When Rb₂PoCl₆ in I4/m is calculated with r2SCAN meta-GGA, the calculated E_g^dir is 3.845 eV.
When a (100) slab of Sc₂ZrO in Cmmm (9.5 Å thick) is calculated with r2SCAN meta-GGA, the surface energy γ is 1.30 J/m².
When a (112̄0) slab of RbLiGeF₆ in P312 (10.4 Å thick) is calculated with DFT (PBEsol), the EA is 3.57 eV.
We ran DFT (PBEsol) on In₄AlAs₅ in I4̄ (remark: without LO-TO splitting) and found that its highest phonon wavenumber at q = 0 (without LO–TO splitting) is 330 cm^-1.
When a (0001) slab of VRu₃ in P6₃/mmc (6.3 Å thick) is calculated with HSE06 hybrid DFT (remark: doubtful: it includes the strain energy of another functional's geometry), the surface energy γ is 2.50 J/m².
When neutral germanium on the zinc site (GeZn) (5-fold site) in Sr₂Zn₃SnGe₄ in P4̄m2 (30-atom cell, μ_i = μ_i(pure element)) is calculated with DFT (PBEsol) (remark: doubtful), the E_f is 0.72 eV.
We ran HSE12s on the (110) surface of Co2GaGe in Fm-3m (8.1 Å film) and found that its density of states within about 0.2 eV of the Fermi energy is 0.136 states/eV per atom, its spin polarization ratio near the Fermi energy is 65.25 % and its maximum site-projected spin moment is 1.947 μB.
We ran HSE06 hybrid DFT on CaSn3GeO9 in C2 and found that its mean interatomic distance between germanium and its 4 nearest neighbouring atoms is 1.905 angstrom and its mean interatomic distance between tin and its 4 nearest neighbouring atoms is 1.960 angstrom.
When Ca₄GeTe₅ in I4 is calculated with PET-OMAD-S (machine-learned potential), the shear modulus (VRH average) is 25.08 GPa, the VRH-averaged elastic modulus E is 61.48 GPa, the C11 is 87.93 GPa, the C12 is 17.98 GPa, the C13 is 9.00 GPa and the C33 is 88.69 GPa.
We ran HSE06+D3(BJ) on a sheet of Sc2PTe2 in R-3m (1 layer) and found that its WF is 5.76 eV.
We ran HSE06 hybrid DFT on CsRbVF₂Br₄ in I4̄m2 and found that its magnetic moment is 0.11 Bohr magnetons per atom.
We ran HSE06 hybrid DFT on SrCuInSe₃ in P2₁/m and found that its a-axis lattice constant is 8.441 angstrom, its lattice parameter b is 4.090 angstrom, its c-axis lattice parameter is 8.832 angstrom, its mass per unit volume is 5.648 g cm⁻³, its mean nearest-neighbour (NN) spacing is 2.668 angstrom and its interaxial angle β in the conventional cell is 104.1 degrees.
We ran OFR2 on CdIn₈ in I4/mmm and found that its formation energy from the elements is 0.01 eV per atom.
When Y₄InGa₃Al₈ in I4/mmm is calculated with HSEsol, the average volume per atom is 19.1 Å³ per atom.
We ran DFT (PBEsol) on the (100) surface of Mg2HgZnS4 in I-42m (14.2 Å film) and found that its surface energy γ is 0.99 J/m².
When a (010) slab of Ni₃Cu₇ in C2/m (5.3 Å thick) is calculated with r²SCAN+rVV10, the WF is 4.91 eV.
When FeSeS in P2₁3 is calculated with DFT (PBEsol), the average volume per atom is 13.9 Å³ per atom.
When a (100) slab of Fe₃PtNi₂ in Cmmm (5.4 Å thick) is calculated with DFT-LDA (remark: doubtful: it includes the strain energy of another functional's geometry), the surface energy γ is 3.10 J/m².
When a (001) slab of Ba₂MgO₃ in C2/c (6.2 Å thick) is calculated with DFT (PBEsol), the EA is 1.65 eV.
We ran HSE06 hybrid DFT on a (111) slab of Fe₂Rh₆B in Fm3̄m (8.9 Å thick) and found that its magnetic moment is 1.23 Bohr magnetons per atom.
We ran MACE-MPA-0 (machine-learned potential) on Mn₂Ni₁₂AlCd in I4/mmm and found that its formation energy from the elements is -0.13 eV per atom.
We ran DFT (PBEsol) on Nb₃Se₁₂I in P4/mnc and found that its shear modulus (VRH average) is 7.22 GPa, its VRH-averaged elastic modulus E is 19.55 GPa, its C11 is 31.37 GPa, its C12 is 12.03 GPa, its C13 is 7.34 GPa and its C33 is 105.2 GPa.
We ran HSE06 hybrid DFT on a (100) slab of Zr₄PtCu in I422 (13.3 Å thick) and found that its WF is 3.23 eV.
We ran revTPSS on Ca₂AuGa in P4/mmm and found that its density of states within about 0.4 eV of the Fermi energy is 0.565 states/eV per atom.